First-principles data

1. gas-phase reaction BH3(SMe2) → BH3 + Me2S: PBE0-D3(BJ) length of the B-S bond to the dissociating ligand before dissociation 1.924 angstrom, Wiberg-Mayer bond order to the leaving group (total) 0.86, relaxed force constant of the bond that breaks 149 N/m, q$_{Bader}$(leaving ligand) in the reactant 0.09 e, unrelaxed electronic dissociation energy 183 kJ/mol